First-principles data

Crystal, Space group, System, experiment, Method, Result
Rb2NaVO4, P-421m, -, -, HSE, calculated band gap 5.27 eV
PNH3I3, "P1, No. 1", -, -, optB86b-vdW, enthalpy of formation -0.18 eV per atom
BiAu3I6, "R-3, No. 148", -, -, r2SCAN+rVV10, V/N 36.8 Å^3/atom
AgCl (silver monochloride), "P3m1, No. 156", -, AgCl (Fm-3m): smallest direct gap = 5.15 eV, HSE, calculated direct band gap 0.92 eV
Sr3Mg3P4, "Cmc2_1, No. 36", -, -, HSE, calculated direct band gap 2.25 eV
beta-copper(II) diphosphate, "C2/m, No. 12", compare: mixture, -, LDA against the same mixture, LDA energy relative to the mixture of competing phases -18 meV per atom
Li4Fe5MoO10, "C2, No. 5", -, -, r2SCAN+U, ρ 4.88 g/cm3; energy relative to competing phases 23 meV per atom
CaBe(CO3)2, I-42d, -, -, an optimally tuned hybrid (PBE-based), min. direct gap minus Eg (optimally tuned hybrid DFT) 0.10 eV; tuned SR EXX fraction 43.7 %; spread of the WF selected for tuning 3.42 Å²
BiXeF7, "P1, No. 1", -, -, r2SCAN+D4, magnetic moment per atom 0.00 Bohr magnetons per atom
Rb3Lu2Br9, P-3m1, -, -, GGA-PBE, magnetic moment per atom 0.00 Bohr magnetons per atom
Pa2U2Sb3, P-4m2, -, -, GGA-PBE, enthalpy of formation 0.04 eV per atom
Lu2MgGa2, P4/mbm, -, -, r²SCAN, ρ 7.88 g/cm3; energy relative to competing phases 3 meV per atom; cohesive energy Ec 3.79 eV per atom; density of states at the Fermi level 0.49 per eV per atom
MgV2H7, "I4/mmm, No. 139", -, -, r²SCAN, V/N 6.4 Å^3/atom
MnPd2F6, "P2_1, No. 4", -, -, r2SCAN+U, enthalpy of formation -1.90 eV per atom
RbGeI3 (rubidium germanium triiodide), "Pna2_1, No. 33", -, -, HSE, calculated band gap 1.96 eV
Na3PO4 (sodium orthophosphate), "P-42_1c, No. 114", -, "Na3PO4 (tetragonal, P-421c): formation enthalpy = -1917 kJ/mol (298 K)", r²SCAN, enthalpy of formation -2.33 eV per atom